First-principles data

Compound  System  Method  Remark  Result
a-HfO₂ functionalized with OH at 6.7 groups/nm²  surface Hf atom (bonded to 7 O, and to F of the adsorbate; 4.4 Å below the adsorbate-free surface's top heavy atom; one of 2 alike) beside reacted ClF3 (split into ClF (with no bond to the surface) and 2 × F (on Hf)), coverage 0.84 × 10¹⁴ cm⁻²  r2SCAN on r2SCAN+rVV10 geometries  one small patch, and a learned potential made the glass; other products may be lower  ground-state Bader charge of Hf 2.62 e; Bader charge on core-ionised Hf, counting the hole's positive charge 2.77 e; spread of the Hf 4f7/2 initial-state shifts across like atoms (highest minus lowest) 0.08 eV
tetragonal (P42/nmc) Hf0.5Zr0.5O2 with S on 3.12% of the anion sites  stress-free, one quasi-random Hf16Zr16O62S2 cell  DFT (LDA)  not checked against measurements; the tetragonal cell is distorted, and is tetragonal only on average; the cell is held, and may deform if free  mean optical dielectric constant 5.57